A neutral Co-on-Ni antisite in CoNiSi4 (R-3m) (24-atom cell) was studied in LDA, where its mean outward displacement of first-shell atoms from the defect site equals -0.027 angstrom and its maximum host-atom displacement equals 0.028 angstrom.
Neutral In on the Al site (site 2 of 3) in trigonal Al3GaIn2N6 (P3m1) (36-atom cell, from the pure elements) was studied in PBEsol+D3(BJ) (remark: doubtful: it includes the strain energy of another functional's geometry), where its E_form equals 2.3 eV.